- Cd5Be3Se4Te4 (space group R3m): MACE-MPA-0 (machine-learned potential) formation energy per atom -0.42 eV atom⁻¹
- CaPt2GaGe (space group I4mm): PBEsol formation energy per atom -0.79 eV atom⁻¹
- Bi4O4TeSe (space group Cmmm): r2SCAN formation energy per atom -1.02 eV atom⁻¹
- MoAu2 (space group Fd-3m): r2SCAN formation energy per atom 0.74 eV atom⁻¹